When CrNdAsO (P4/nmm, No. 129) is calculated with DFT-r2SCAN, the strain ε of the best symmetry-retaining coincidence lattice with Fe(001) is 0.6 %, the minimum matching area on Fe(001) within 2% lattice mismatch is 16 Å², the lattice mismatch strain with Fe(001) for the best simple match that retains symmetry is 0.6 % and the ε_misfit on Fe(001) (best simple lattice match) is 0.6 %.